First-principles data

Formula  Case  Theory  Remark  Result
α-cristobalite SiO2 (101) with silanol number αOH = 4.9 nm⁻² (single silanols)  C atom (in a molecule with no bond to the surface; bonded to O and 2 C) of intact adsorbed acetone, surface coverage 0.61 nm⁻²  PBEsol ΔSCF on r2SCAN+rVV10 geometries  not checked against measurements; less sure, as electrons probably drifted into a level that the hole pulls down  core-level C 1s binding-energy shift (relative to C bonded to O and 2 C in gaseous acetone) 0.33 eV
bare Ru(0001)  C atom (in C10H9Ru; bonded to H, 2 C and Ru; one of 7 alike) of reacted RuCp2 (split into C10H9Ru (on Ru) and H (on Ru)), coverage 0.99 per nm²  PBEsol ΔSCF on r2SCAN+rVV10 geometries  not checked against measurements; other products may be lower  C 1s XPS chemical shift vs. C bonded to H, 2 C and Ru in RuCp2 vapor with the work function of the adsorbate-free surface added -0.64 eV